Computed values

| compound | system | functional | remark | result |
|---|---|---|---|---|
| V_O near the HfO2/GaN(0001) interface | 2.5 Å into the amorphous HfO2 from interface 1, the Ga face, (0001), of GaN against HfO2, total charge +1, reaction: H in the O vacancy → the vacancy + H on a nearby anion | HISS + transition-state theory with a kT/h prefactor | one path at one site in one model; not checked against measurements | common logarithm of the forward rate coefficient in s⁻¹, with zero-point correction, at 125 °C -19.8; common logarithm of the forward rate coefficient in s⁻¹, with zero-point correction, at 400 °C -6.2 |
| an O vacancy near the interface of SiO2 on relaxed Si0.25Ge0.75(001) | 0.1 Å into the Si0.25Ge0.75 from interface 1, total charge 0, reaction: Si-Si + H2 → Si-H + H-Si | r²SCAN+rVV10 + transition-state theory with a kT/h prefactor | one path at one site in one model; may include a change elsewhere in the stack; the reactants have a lower arrangement; not checked against measurements | common logarithm of the forward rate coefficient in s⁻¹, with zero-point correction, at 125 °C -14.8; common logarithm of the forward rate coefficient in s⁻¹, with zero-point correction, at 400 °C -3.2 |
| O vacancy near the interface of monoclinic HfO2 with its (001) face on amorphous SiO2 | 6.0 Å into the amorphous SiO2 from interface 1, total charge 0, reaction: Si-Si + HF → Si-F + H-Si | RPBE + transition-state theory with a kT/h prefactor | one path at one site in one model; not checked against measurements | common logarithm of the forward rate coefficient in s⁻¹, with zero-point correction, at 125 °C -8.0; common logarithm of the forward rate coefficient in s⁻¹, with zero-point correction, at 400 °C 0.8; log10 of the reverse-reaction rate per second with zero-point vibrational energy correction, 125 °C -18.6; log10 of the reverse-reaction rate per second with zero-point vibrational energy correction, 400 °C -5.5 |
| a C dangling bond (backed by three Si) near the interface of SiO2 on the polar faces of 4H-SiC | 0.8 Å into the 4H-SiC from interface 2, the C face, (000-1), of 4H-SiC against SiO2, total charge +1, reaction: among the atoms of C-H + H in a bond of the channel, a step that breaks C-H and Si-H and forms C-H and C-Si | HSE06 + transition-state theory with a kT/h prefactor | one path at one site in one model; a more direct path may be much lower; this method missed its lab check | common logarithm of the forward rate coefficient in s⁻¹, with zero-point correction, at 125 °C 3.3; common logarithm of the forward rate coefficient in s⁻¹, with zero-point correction, at 400 °C 7.4 |
| threefold-coordinated Si atom with one dangling bond and three O neighbours, near the interface between SiO2 and Si(001) | 3.1 Å into the amorphous SiO2 from interface 1, total charge 0, reaction: Si• + HF → Si-F + H | LC-ωPBE + transition-state theory with a kT/h prefactor | one path at one site in one model; not checked against measurements | common logarithm of the forward rate coefficient in s⁻¹, with zero-point correction, at 125 °C 3.3; common logarithm of the forward rate coefficient in s⁻¹, with zero-point correction, at 400 °C 7.4 |
| SiO2 on pseudomorphic Si0.75Ge0.25(001) with the in-plane lattice constant of Si | Si dangling bond (backed by two Si and one Ge, a model of the Pb1 centre) near the interface, 1.0 Å into the Si0.75Ge0.25 from interface 1, total charge 0, reaction: Si• + H2S → Si-SH + H | r²SCAN+rVV10 + transition-state theory with a kT/h prefactor | one path at one site in one model; an end point may not be fully relaxed; not checked against measurements | common logarithm of the forward rate coefficient in s⁻¹, with zero-point correction, at 125 °C -6.2; common logarithm of the forward rate coefficient in s⁻¹, with zero-point correction, at 400 °C 1.8 |
| Si dangling bond (Si_2O≡Si•) near the interface of the HfO2/SiO2 stack with Si(001) (model 2) | 0.5 Å into the Si from interface 4, the lower (001) face of Si against SiO2, total charge -1, reaction: Si-H → H in one of that atom's back bonds | HISS + transition-state theory with a kT/h prefactor | one path at one site in one model; a carrier stays in the bands, so the reacting atoms have another charge; the same calculation in HSE06 missed its lab check | common logarithm of the forward rate coefficient in s⁻¹, with zero-point correction, at 125 °C -15.1; common logarithm of the forward rate coefficient in s⁻¹, with zero-point correction, at 400 °C -3.4 |